| formula | case | method | Cr 3d share of the orbital emptied by vertical ionization [%] | O 2p share of the orbital emptied by vertical ionization [%] | share of the orbital emptied by vertical ionization that lies outside the free atoms' occupied shells [%] | root-mean-square radius of the orbital emptied by vertical ionization [Å] |
|---|---|---|---|---|---|---|
| gaseous Cr(OAc)3 | name: tris(acetato)chromium | ωB97M-V//ωB97X-D3(BJ) | 77 | 18 | 4 | 1.1 |